Task: estimate the r2SCAN+rVV10 on rev-vdW-DF2 geometries result for an ordered monolayer of the phosphonic acid C2H7O3P (R-PO(OH)2 → RPO3H* + ½ H2, R = ethyl) on bare Pt(111) (3.75 molecules per nm², 1 per cell) (remark: not checked against measurements).
Answer: SAM formation energy per molecule vs the unfunctionalized surface and gas-phase precursor (negative if exothermic) -1.17 eV and work function of the bare surface 5.85 eV

Q: What does r2SCAN+rVV10 on rev-vdW-DF2 geometries give for an ordered monolayer of the carboxylic acid C13H26O2 (R-COOH → RCOO* + ½ H2, R = dodecyl) on bare CoSi2(111), ending in a Si-Co-Si trilayer (4.1 molecules per nm², 2 per cell) (remark: not checked against measurements)?
A: The SAM formation energy per molecule vs the unfunctionalized surface and gas-phase precursor (negative if exothermic) is -2.36 eV and the work function of the bare surface is 5.34 eV.

Q: What does optB88-vdW on rev-vdW-DF2 geometries give for an ordered monolayer of the phosphonic acid C6H2F5O3P (R-PO(OH)2 → RPO3H* + H*, R = pentafluorophenyl, H* on a surface anion) on bare rutile SnO2(110) (2.33 molecules per nm², 1 per cell) (remark: not checked against measurements; sensitive to the slab's thickness; protons moved, so the layer isn't quite the equation's product)?
A: The SAM formation energy per molecule vs the unfunctionalized surface and gas-phase precursor (negative if exothermic) is -4.23 eV.

Task: estimate the BEEF-vdW on rev-vdW-DF2 geometries result for an ordered monolayer of the alkyne C12H5F17 (R-C≡CH → RCC* + ½ H2, R = 1H,1H,2H,2H-perfluorodecyl) on unmodified TiN (100) surface (3.2 molecules per nm², 2 per cell) (remark: not checked against measurements).
Answer: SAM formation energy per molecule vs the unfunctionalized surface and gas-phase precursor (negative if exothermic) -1.12 eV and work function of the bare surface 3.14 eV